DFT results

Compound  Symmetry  Case  Functional  Remark  Result
orthorhombic platinum aluminum silicide Pt2Al3Si  Pmma, orthorhombic  -  DFT-r2SCAN  -  V/N 16.7 Å3/atom
rhombohedral aluminum sulfide Al2S3  R3m, rhombohedral  -  r2SCAN+rVV10  -  V/N 19.5 Å3/atom
tetragonal PdAu intermetallic  I41/amd, tetragonal  (111) face  DFT-r2SCAN  -  E_vac − EF 5.14 eV
hexagonal YCo4Ir intermetallic  P-6m2, hexagonal  double counting: fixed, kelvin: 600  r2SCAN+DMFT at 600 K with a fixed double counting, paramagnetic  -  band gap of the paramagnetic state from DMFT 0.0 eV
triclinic iron platinum indium oxide FePtInO5  P1, triclinic  -  r2SCAN+U  -  formation enthalpy -1.41 eV atom⁻¹
monoclinic Rb3Hg3Cd intermetallic  C2/m, monoclinic  -  DFT-HSE06  -  theoretical bandgap 0.00 eV
orthorhombic barium yttrium nickel oxide BaYNiO4  Pnma, orthorhombic  -  r2SCAN+U  -  calculated density 6.25 g/cc; ΔE vs. competing phases 23 meV/atom
monoclinic SbB2O3F3  Cm, monoclinic  -  r2SCAN+rVV10  -  B0 66 GPa
tetragonal SbPO4  P4/nmm, tetragonal  -  r2SCAN+rVV10  -  V/N 13.9 Å3/atom
tetragonal TiCu4As2P2  I4/mmm, tetragonal  -  r2SCAN+rVV10  -  calculated density 6.37 g/cc; ΔE vs. competing phases 233 meV/atom; cohesive energy per atom 3.96 eV atom⁻¹; N(EF) 0.42 per eV per atom
tetragonal CrRuSbO6  P42nm, tetragonal  -  r2SCAN+U  -  shear elastic modulus 116 GPa; Young's modulus (Y) 299 GPa
Cu4TaO4  P1  -  DFT-r2SCAN  the magnetic order is undecided  maximum local magnetic moment 0.58 μB; Js 0.00 T; Fermi-level spin polarization magnitude 2 %; E(lowest non-FM order) − E(FM) -26 meV per magnetic atom
monoclinic LaSbAs2  Cm, monoclinic  -  r2SCAN+rVV10  -  formation enthalpy -0.92 eV atom⁻¹
monoclinic HoNiPb5 intermetallic  Pm, monoclinic  -  DFT-r2SCAN  4f moments left out  net magnetic moment μ 0.00 μ_B/atom
triclinic RbNaCoMnSe3  P-1, triclinic  -  DFT-r2SCAN  -  V/N 29.4 Å3/atom
orthorhombic Y2ZrN2S2  Cmce, orthorhombic  -  r2SCAN+rVV10  -  V/N 17.6 Å3/atom